DFT results

Q: What does r2SCAN+rVV10 shifted to the HSE06 gap give for FrRb3I4 (Cmmm)?
A: The static refractive index n(0) is 1.70, the clamped-ion dielectric permittivity ε(∞) is 2.91, the index of refraction at 589 nm is 1.74, the Δn(λ → ∞) is 0.002, the birefringence Δn at 589 nm is 0.002 and the Abbe number (ν_d) is 27.

Q: What does r2SCAN give for Hf₂ZnP (P2₁/m)?
A: The occupation n_5d per Hf atom is 3.4, the centre of gravity of the occupied Hf 5d states with respect to the Fermi energy is -2.41 eV, the occupation n_3d per Zn atom is 9.9, the centre of gravity of the occupied Zn 3d states with respect to the Fermi energy is -7.88 eV, the occupation n_3p per P atom is 3.8 and the centre of gravity of the occupied P 3p states with respect to the Fermi energy is -4.73 eV.